First-principles data

α-cristobalite SiO2(101) surface with 4.9 single silanol groups per nm², band of the symmetric Si-N stretch of N bonded to two C and Si (one mode per cell) at the reacting site after the step O-H* + SiMe2(NMe2)2 → O-SiMe(NMe2)2* + CH4, in-plane cell area of 1.6 nm²
functional: PBEsol
remark: not checked against measurements; the product may have lower forms; less sure, as it couples to atoms that were held
surface-normal component of the infrared intensity per cell: 0.3 km/mol

Si(001)-(2×1) slab with the remaining surface sites passivated by hydrogen, band of the symmetric Si-H stretch of SiH3 bonded to Ge (mixed with the antisymmetric Si-H stretch of SiH3 bonded to Si; 2 modes per cell) at the reacting site after the step Si2H6(g) → SiH3* + SiH3* (at neighbouring atoms of two dimers in one row (bare Si and bare Ge)), in-plane cell area of 2.4 nm²
functional: PBEsol
remark: not checked against measurements; the product may have lower forms; rough, from few k-points
per-cell infrared absorption intensity summed over x and y in the surface plane: 190 km/mol

amorphous Si3N4 with 4.3 NH2/nm² and 4.3 NH/nm², band of the N-H stretch of weakly hydrogen-bonded NH bonded to two Si (one mode per cell), in-plane cell area of 1.2 nm²
functional: r2SCAN+rVV10
remark: not checked against measurements; one small patch, and a learned potential made the glass
surface-normal component of the infrared intensity per cell: 20 km/mol